First-principles data

Formula; Case; Functional; Remark; Principal ²⁹Si hyperfine value (smallest in size) [MHz]; Principal ²⁹Si hyperfine value (middle in size) [MHz]; Principal ²⁹Si hyperfine value (largest in size) [MHz]
elemental silicon; substitutional vanadium dopant, charge 0, spin 1/2, about D2d symmetry, nucleus: Si with 4 Si at 2.35 to 2.36 Å, 3.88 Å from the atom with the most spin, mean of 8 alike; HSE06 hybrid DFT; "the ground state is unsure; sensitive to the k-mesh; the isotropic part lacks core polarization"; -12.0; -12.5; -12.8